Computed values

The (110) surface of InGa2Sb3 (indium gallium antimonide) [#36] (8.6 Å thick layer) was studied in DFT (r2SCAN), where its electron affinity equals 3.73 eV.

Within DFT (r2SCAN), Si on the As site (Si_As) (site 2 of 2) in Al8P5As3 [#8] (Si doping level: 16.7%) is found to have a lattice constant a of 12.92 Å, a lattice constant b of 7.785 Å, a lattice constant c of 6.817 Å, a mean distance from the doped site to its 4 nearest neighbours of 2.434 Å and a change in volume per atom of 0.176 %.

Hf2C (hafnium carbide) [#166] was studied in PET-OMAD-S (machine-learned potential), where its formation energy equals -0.71 eV/atom.

Within r2SCAN+rVV10, a neutral P vacancy (site 1 of 6) in In6AlP6Sb [R3m] (42-atom cell, from the pure elements) (remark: doubtful: it includes the strain energy of another functional's geometry) is found to have a formation energy of 2.75 eV.

Within DFT-PBEsol, chalcopyrite CdSiP2 is found to have a formation energy of -0.21 eV/atom. Experimentally, it has a formation enthalpy of -108.8 kJ/mol.

Se substituting for Te in CsRbHgTe [F-43m] (1 in 8) was studied in hybrid DFT (HSE06), where its computed widest gap near the Fermi level equals 2.393 eV and its computed gap between filled and empty levels equals 2.393 eV.

Within DFT (r2SCAN), the neutral Cu vacancy (V_Cu) (6-fold site) in MgCu2O4 (magnesium copper oxide) [#74] (supercell size: 28 atoms, reference: pure elements) (remark: doubtful) is found to have a formation energy of 4.53 eV.

Within DFT-PBEsol, LiZrCoGe (lithium zirconium cobalt germanide) [#216] is found to have a computed widest gap near the Fermi level of 1.223 eV and a computed gap between filled and empty levels of 1.223 eV.

Ti on the Nb site (Ti_Nb) (site 2 of 2) in intermetallic NbIr [#51] (substituted fraction x = 1/12) was studied in OFR2 (remark: doubtful: it includes the strain energy of another functional's geometry), where its substitution energy equals -0.39 eV.

The (11-20) surface of intermetallic MgZr3Rh4 [#166] (4.6 Å thick layer) was studied in hybrid DFT (HSE06), where its work function equals 3.91 eV.

The (11-20) surface of RuTlF6 (ruthenium thallium fluoride) [#166] (7.7 Å thick layer) was studied in hybrid DFT (HSE06), where its ionization energy equals 9.25 eV.

Within PET-OMAD-S+D3(BJ) (machine-learned potential), In2AlGa3Te5Se [#8] is found to have a volume of 28.4 Å³/atom.

Within HSEsol, a 2D slab of HfZr2S6 (hafnium zirconium sulfide) [#162] (3 layers thick) is found to have an electron affinity of 5.18 eV.

Within vdW-DF3-opt1, the (0001) surface of Ca4Pd2Au [R-3m] (8.1 Å film) is found to have a work function of 2.75 eV.

The (110) surface of intermetallic Ti4CoZn3 [#123] (6.4 Å thick layer) was studied in hybrid DFT (HSE06), where its net magnetic moment equals 0.42 μB/atom.

Neutral interstitial Cu (Cu_i) in intermetallic Co2AgCu2Al5 [#8] (cell size N_atoms = 30) was studied in DFT (r2SCAN) (remark: doubtful: the average over energy may be far from the value at the Fermi level itself, and can even change the other way), where its density of states within about 0.4 eV of the Fermi level equals 0.362 states/eV per atom.

Within hybrid DFT (HSE06), the neutral S vacancy (V_S) (site 1 of 4) in Cd3Hg3S4Se2 [#156] (cell size N_atoms = 36) (remark: doubtful) is found to have a computed widest gap near the Fermi level of 0.997 eV.

Pt on the Au site (Pt_Au) (next to 9 Au and 3 Cu) in intermetallic Au3Cu2 [#166] (substituted fraction x = 1/21) was studied in BEEF-vdW, where its density of states within about 0.4 eV of the Fermi level equals 0.311 states/eV per atom.

Within r2SCAN+D3(BJ), neutral antisite In on the S sublattice (In_S) in InGa3Te3S [#156] (supercell size: 32 atoms, reference: pure elements) is found to have a formation energy of 3.18 eV.

Within DFT (r2SCAN), Ba6Mg2In [Fmmm] is found to have a density of states within about 0.2 eV of the Fermi level of 0.917 states/eV per atom.

Within LAK, the neutral La vacancy (V_La) (site 2 of 2) in La2YScO6 (lanthanum yttrium scandium oxide) [#6] (supercell size: 30 atoms, reference: pure elements) (remark: doubtful: it includes the strain energy of another functional's geometry) is found to have a formation energy of 11.42 eV.

The (001) surface of TlI3 (thallium iodide) [#62] (19.1 Å thick layer) was studied in DFT-PBEsol, where its surface energy equals 0.09 J/m2.

HgZn2O3 (mercury zinc oxide) [#43] was studied in DFT (r2SCAN), where its lattice constant a equals 6.767 Å, its lattice constant b equals 20.44 Å and its lattice constant c equals 9.325 Å.

The neutral O vacancy (V_O) (2-fold site) in Al3PO7 [#160] (cell size N_atoms = 33) was studied in hybrid DFT (HSE06), where its largest shift of a host atom equals 0.266 Å.